Calculated properties

| Formula | Space group | Case | Method | Remark | Result |
|---|---|---|---|---|---|
| low-density amorphous structure of InGaZnO₄ at 5.53 grams per cubic centimetre | - | O atom (bonded to 1 Ga and 2 Zn at 1.83 to 1.98 Å), sample 3, generated by quenching, no defect introduced | LAK on r²SCAN geometries | such values missed their lab check; a learned potential made the glass | ¹⁷O QCC (C_Q) -4.24 MHz |
| gaseous SiOBr2 | - | name: dibromooxosilicon | ωB97M-V//ωB97X-D3(BJ) | not checked against measurements | EA (vertical) 0.58 eV; adiabatic electron affinity (AEA) 1.95 eV; vertical detachment energy (VDE) of the anion 3.14 eV |
| step in which adsorbed Ru(CH₂CHCH₂)₂ and adsorbed O react to give adsorbed Ru(CH₂CHCH₂) and adsorbed CH₂CHCH₂O on Ru(0001) | - | - | harmonic transition-state theory on rev-vdW-DF2 | this method missed its lab check on barriers; the path may rise further; a lower path, on which other bonds change too, may exist; the barrier may be far too high, as the path may not begin at the reactant's lowest pose; only an estimate, as no saddle converged | base-10 logarithm of the per-site forward rate constant in s⁻¹ at 200 °C and unit coverages -7.3; base-10 logarithm of the per-site forward rate constant in s⁻¹ at 300 °C and unit coverages -3.6; base-10 logarithm of the per-site forward rate constant in s⁻¹ at 400 °C and unit coverages -0.9; log10(k_rev/s⁻¹) at 300 °C, per site at unit coverages 4.0 |
| methylated a-SiO₂ representing SiOCH, with surface densities of 2.8 nm⁻² for Si-CH₃ and 1.4 nm⁻² for OH | - | reaction AlH3(NMe3) → AlH3* + NMe3 (AlH3(NMe3) = trihydrido(trimethylamine)aluminium), A = 1.45 nm², P = 10 Pa | transition-state theory on HSE06-D3(BJ)//r²SCAN+rVV10 | r2SCAN+rVV10 missed its lab check on sticking probabilities; one patch of a glass that a learned potential made; the saddle may be that of another motion; the slab may have a lower form; with estimated vibrations | log10(r_net / s⁻¹) per site at 150 °C, competing reactions neglected -1.8; log10(r_net / s⁻¹) per site at 250 °C, competing reactions neglected -1.4; log10(r_net / s⁻¹) per site at 350 °C, competing reactions neglected -1.2; log10(r_net / s⁻¹) per site at 450 °C, competing reactions neglected -1.1 |
| self-supporting (112)-cut sheet of tetragonal anatase (I41/amd) TiO₂ made up of 6 layers of cations | - | adsorbate density 3 H₂O/29 Å² on each face | LDA on r²SCAN+rVV10 geometries | not checked against measurements; these methods wrongly put other TiO2 phases below rutile | energy above the bulk rutile polymorph (P42/mnm) plus free H₂O at 0 K -372.1 meV per cation; E_rel of the parent bulk (ref. bulk rutile, P42/mnm) -35.8 meV per cation |
| surface reaction CH₂N_ads → HCN_ads + H_ads on single-crystal Cu(111) | - | - | r²SCAN+rVV10//rev-vdW-DF2 | not checked against measurements | reaction energy for separately adsorbed reactants and products 0.59 eV |
| gaseous Ta(tBu)F4 | - | - | PBE0-D3(BJ) | - | total dipole moment 2.72 D; orbital energy of the HOMO -8.17 eV; theoretical energy difference between the LUMO and the HOMO 6.09 eV; zero-point correction 340.3 kJ/mol; entropy at 298 K and standard pressure 462 J/(mol K); harmonic IR peak position of the most intense band 644 cm^-1 |
| rock-salt MgO | - | Pt_Mg, most favourable atomic arrangement for each defect charge | HSE06 | not checked against measurements | V_rel (q = +2, E_F = VBM) 4.8 Å³; V_rel (q = +2, E_F = CBM) 25.5 Å³; rate of change of the formation energy with equibiaxial tensile strain in (001), charge +2, Fermi level at the top of the valence band -68 meV/%; formation energy change per unit tensile strain under [110] uniaxial stress, q = +2, E_F at the valence band maximum -33 meV/% |
| gas-phase dissociative electron attachment e⁻ + Al(SiMe3)Cl2 → Al(SiMe3)Cl⁻ + Cl | - | - | ωB97M-V//ωB97X-D3(BJ) | not checked against measurements | thermodynamic threshold (T = 0 K) 3.47 eV |
| cubic C | Fd-3m | Clᵢ, q = +1, defect density 1×10²⁰ cm⁻³, without phonon-carrier scattering | PBEsol (partly with r²SCAN force constants) + T-matrix and Boltzmann transport | the same calculation in r2SCAN missed its lab check on dopants that give free carriers; from a small supercell, whose images affect the defect strongly | reduction in lattice thermal conductivity at 300 K 79 %; additional thermal resistivity at 300 K 1.7 m K/kW |
| aqueous [Ge(HO2)(OH)4]⁻ | - | trigonal bipyramidal, singlet, ligand bound by 1 O, protonated at O; ligand, in any protonation state: peroxide | B3LYP-D4/C-PCM with no outer waters | - | O-H bond distance (most positive H) 0.970 Å; zero-point vibrational energy (ZPVE) 186.8 kJ/mol; co-ordination number of the germanium centre 5 |
| the reaction acac* + O* → CH3C(O)CHC(CH2)O* + OH* on Mo(111) | - | acac: acetylacetonate | RPBE//rev-vdW-DF2 | - | E_TS − E_IS, with the reactants adsorbed separately as the initial state 0.84 eV |
| monoclinic AuAl | P2₁/m | Vac_Al, unit cell angle β = 92° | r²SCAN + transition-state theory with r²SCAN vibrations | this method missed its lab check on diffusion in compounds | log₁₀ of the defect's own diffusivity parallel to b (cm²/s, not multiplied by defect concentration) at 300 °C -7.9 |
| amorphous InGaZnO_x (In/Ga/Zn molar ratio 4/1/1) | - | O atom (bonded to 3 In; 2.81 Å from the defect) at interstitial H (charge +1; as a hydroxyl; nearest metals In at 2.6 Å, Zn at 2.6 Å, In at 2.7 Å, In at 2.8 Å and Ga at 3.2 Å) | LAK on r²SCAN geometries | such values missed their lab check; a learned potential made the glass | ¹⁷O QCC (C_Q) 5.60 MHz |
| Mo5Si3 | I4/mcm | Si on Mo's site, site of multiplicity 4 and symmetry -42m | r²SCAN | - | Ω_rel (supercell size: 128 sites) -2.6 Å³; Bader net charge of the silicon atom in the antisite defect 0.08 e |
| aqueous oxidation of the Si-Si bond of SiH-Si under the dimer of a nine-atom cage cut from Si(100) and capped with H (a cluster model of silicon) by HO2⁻ | - | 1 M etchant, +3 explicit H2O, multi-step oxidation | ωB97M-V/SMD//B3LYP-D4 | this method missed its lab check | gas-phase electronic component of the free-energy barrier at 25 °C -100.1 kJ/mol; continuum solvation component of the Gibbs free energy barrier at 25 °C 90.2 kJ/mol; ΔZPE‡ at 25 °C 3.5 kJ/mol; thermal enthalpy correction to ΔG‡ (excluding ZPE) at 25 °C 2.9 kJ/mol; entropic contribution (−TΔS‡) to the Gibbs free energy of activation at 25 °C 49.0 kJ/mol |
| P21/c Hf₀.₅Zr₀.₅O₂ co-doped with 6.25% Y and 3.12% Ti on the cation sublattice, charge-compensated by vacancies on 1.56% of O sites | - | zero stress, one Zr₁₅Hf₁₄Y₂TiO₆₃ special quasirandom structure (SQS) | HSE06 | not checked against measurements | direction-averaged optical permittivity 4.35 |
| rutile SnO₂ | - | Ge_Sn, charge state q = 0 | PBEsol | - | Ge self-force constant along the softest principal axis 16.6 eV/Å²; on-site force constant of Ge along the intermediate principal axis 17.8 eV/Å²; on-site spring constant k_max of germanium in the direction of greatest stiffness 26.2 eV/Å² |
| gas-phase ion-pair formation e⁻ + MoO2Cl2(py) → MoO2Cl2⁻ + pyridine⁺ + e⁻ | - | py: pyridine | ωB97M-V//ωB97X-D3(BJ) | not checked against measurements | thermodynamic threshold (T = 0 K) 7.11 eV |
| amorphous-phase Si₄O₅N₂ | - | one Cl2 molecule | rev-vdW-DF2 on r²SCAN+rVV10 geometries | not checked against measurements; a learned potential made the glass; for the intact gas, which may also react with the glass | overall permeation barrier along the optimal minimum-energy path (MEP) through the glass, referenced to the isolated gas species (5-cell median) 2.64 eV; median percolation barrier for diffusion through 5 glass cells, each measured from its deepest site 3.08 eV |
| asymmetric 51.7° grain boundary (6 -8 5)/(2 0 -1) (Σ25) in CsCl-type NiAl | - | - | r²SCAN + Landauer transport | this method missed its lab check on pure metals' clean boundaries; may depend on the cell's size; a form of nearly equal energy has another resistance; may not be converged | ASR (area-specific resistance) 0.669 fΩ m²; mean electron reflectivity seen from the (6 -8 5) grain 42.5 %; mean electron reflectivity seen from the (2 0 -1) grain 39.5 %; Landauer–Büttiker conductance per unit area 0.6123 ×10¹⁵ S/m² |
| wurtzite AlN with Ca on 16.7% of the cation sites and Si on 16.7% of the cation sites | - | (0001) film at +2% biaxial strain, one quasi-random Al32Ca8Si8N48 cell | LDA | the same calculation in r2SCAN+rVV10 missed its lab check | high-frequency dielectric constant perpendicular to the c axis 4.87; ε∞ (E ∥ c) 4.96 |
| lone bismuth atom on a free-standing one-layer 1T-PtS₂ membrane with one missing S atom in the top face | - | - | HSE06+rVV10 on r²SCAN+rVV10 geometries | not checked against measurements; may not be converged | E_a for penetration of the sheet from above, from the landing site 3.29 eV; energy barrier for penetration through the sheet from below, measured from the landing site 1.54 eV |
| vacant O site near the boundary between non-crystalline HfO₂ and non-crystalline In₃GaZn₂O₈ | - | 6.3 Å into the amorphous In3GaZn2O8 from interface 2, total charge +2, reaction: H in the O vacancy + H on a nearby anion → the vacancy + H2 | HISS | one path at one site in one model; an end point may not be fully relaxed; not checked against measurements | activation barrier in the forward direction 1.47 eV |